rev-vdW-DF2 on r²SCAN+rVV10 geometries gives the reaction Ta-O + H2 → Ta-H + H-O of one molecule with one Ta-O bond in Ta2O5 (amorphous) (one representative site, d(Ta–O) = 2.02 Å, ∠Ta–O–Ta = 167°, attacked Ta bound to 6 O, leaving O to 2 Ta) (remark: the same calculation in r2SCAN+rVV10 missed its lab check on reaction energies; a learned potential made the glass; other bonds change too; the search is unsure in glasses with a metal; reducing the cations instead may be far more favourable; the attacked bond doesn't fully break) a reaction energy relative to the gas-phase molecule and the pristine glass (negative = exothermic) of 1.18 eV.
GGA-PBEsol gives C in the Σ = 5 (210) symmetric tilt boundary of fcc Ir, tilt axis [001] (1.21 solutes per nm² of boundary) (remark: the same calculation in r2SCAN missed its lab check) a most negative segregation energy among the sites, from the most stable site in bulk Ir (negative = attractive) of -1.71 eV.
ωB97M-V/SMD//B3LYP-D4 with no outer waters predicts that [HfF5(OH)]²⁻(aq) (octahedral, S = 0) has a min. Hf-F Wiberg bond order (WBO) of 0.56, a Hf–F Wiberg bond index (highest value) of 0.59 and a Hf–OH Wiberg bond index of 0.69.
r²SCAN+rVV10 gives the reaction C5H7O2* + H2O → Hacac + OH* at a full inhibitor layer of acetylacetone (enol) (bound by Hacac + OH* → C5H7O2* + H2O; 2.8 per nm²) on native copper oxide modeled as Cu2O(100) with 5.6 bridging OH nm⁻² (cell footprint 1.43 nm²) (remark: the saddle covers only part of the step; the top comes before the co-reactant splits) a zero-point correction to the activation energy measured from the separated reactants of 0.07 eV.
r²SCAN + T-matrix gives In_Si in zinc-blende GeSi (ordered model, q = -1) (remark: not checked against measurements; the real, disordered material conducts heat much less well) a resonance frequency for phonon scattering of 2.0 THz.
r²SCAN+rVV10 gives m-HfO2 (P21/c) with Si on 12.5% of cation sites, arranged so the dopants fill neighbouring cation planes in turn, the planes normal to the polar phase's b axis (fully relaxed Hf28Si4O64 supercell) (remark: the monoclinic phase is strongly distorted) a mean Bader charge on Si atoms of 3.31 e, a mean Bader charge on Hf atoms of 2.73 e and a mean Bader charge on O atoms of -1.40 e.
RPBE gives Al3Sc (space group No. 221) (L12, pulled along [100], free to relax laterally and in shear) (remark: past the first instability in r2SCAN) a true stress at 15% elongation of 13.1 GPa, a true stress at 17.5% elongation of 13.8 GPa, a true stress at 20% elongation of 14.7 GPa, a true stress at 22.5% elongation of 15.4 GPa, a true stress at 25% elongation of 15.9 GPa and a true stress at 27.5% elongation of 16.2 GPa.
ωB97M-V/C-PCM//B3LYP-D4 predicts that the reaction of OH⁻(aq) with the low-k SiOCH model cluster SiF3-CH3 that cleaves the Si–C bond (with 3 extra explicit water molecules and 1 M etchant, via an associative route) (remark: this method missed its lab check) has an activation free energy at 25 °C (largest rise from the reactants or any earlier minimum) of 135.6 kJ/mol and a log10 of the pseudo-first-order Eyring rate constant per bond in s⁻¹ at 25 °C and 1 mol/L etchant of -11.0.
r²SCAN+rVV10 gives the reaction C3H9Si* + H2 → C3H10Si + H* at a full inhibitor layer of (dimethylamino)trimethylsilane (bound by SiMe3(NMe2) + H* → SiC3H9* + C2H7N; 2.8 per nm²) on amorphous SiO2 with 4.1 OH/nm² (cell footprint 1.45 nm²) (remark: one patch of a glass that a learned potential made; the slab has a lower form) a Si–H separation at the saddle point for the bond that forms of 1.72 Å, a H–O separation at the saddle point for the bond that forms of 1.26 Å, a transition-state distance of the cleaved H-H bond of 0.95 Å, a Si–O separation at the saddle point for the bond that breaks of 2.10 Å, a lower bound on the imaginary frequency of the transition state of 1001 1/cm and a zero-point correction to the activation energy measured from the separated reactants of 0.10 eV.
optB86b-vdW on r²SCAN geometries predicts that dissolved Ni in W (space group No. 229) (remark: the same calculation in r2SCAN missed its lab check on differences between solutes) has an equilibrium activation enthalpy of vacancy-assisted diffusion, with its most stable site as the zero of energy of 4.65 eV.
RPBE on rescaled r²SCAN geometries gives a free-standing 0.62 nm diameter [111] nanowire of ZrN (space group No. 225) (20-atom Zr10N10 repeat unit) a max. site magnetic moment of 0.30 Bohr magnetons, a min. on-site moment μ_min (negative if antiparallel to μ_max) of -0.08 Bohr magnetons and a sum of local magnetic moments per 20-atom cell of 0.68 Bohr magnetons.
ωB97X-D3(BJ) predicts that gaseous Ge(OH)(dmap) (name: (1-dimethylamino-2-propoxo)(hydroxo)germanium) has a zero-point vibrational energy of 5.127 eV.
r²SCAN on r²SCAN+rVV10 geometries predicts that a Cl atom (in Cl3Hf; bonded to Hf, and to Hf of the surface; Cl-Hf 2.50 Å, Cl-surface Hf 2.69 Å) of the adsorbed product of the step O-H* + HfCl4 → O-HfCl3* + HCl on hydroxylated monoclinic HfO2(-111) surface (2.3 terminal OH/nm², 2.3 bridging OH/nm²) (surface coverage 0.76 nm⁻²) (remark: the product may have lower forms) has a net Bader charge of the chlorine atom in the ground state of -0.67 e, a Bader charge of Cl with the core hole (hole charge included) of 0.04 e and an adsorbate's uptake of Bader electrons in response to core ionisation (overstates the charge transfer) of 0.24.
CCSD(T)//PBE0-D3(BJ) gives the gas-phase reaction Sc(OEt)3 + NH3 → Sc(NH2)(OEt)2 + EtOH (remark: not checked against measurements; the saddle lies below the separated products; the reactants first form a complex; the barrier from the reactants' complex may be much higher) a one-step activation enthalpy at 298 K relative to the separated reactants of -33.3 kJ/mol.
HSE06 on r²SCAN geometries gives a Ga atom (bonded to 4 O; 3.09 Å from the defect) at an O vacancy holding two H (charge +2; as one H on metal and a hydroxyl; the missing O was bonded to 2 Ga and 2 Zn; nearest metals Ga at 1.8 Å, Zn at 2.6 Å, Zn at 2.9 Å, Ga at 3.0 Å and Zn at 3.1 Å) in amorphous gallium zinc oxide with an atomic Ga:Zn ratio of 1:1 (remark: such values missed their lab check; a learned potential made the glass) a ⁷¹Ga C_Q of -14.0 MHz.
RPBE//r²SCAN+rVV10 predicts that the reaction I* + H* → HI(g) (recombinative desorption) at two neighbouring top atoms (Si-I and Si-H) on otherwise hydrogen-terminated Si(111) surface (cell cross-section 1.15 nm² parallel to the surface) (remark: r2SCAN+rVV10 missed its lab check on barriers; no saddle was found) has an E_act of 2.79 eV.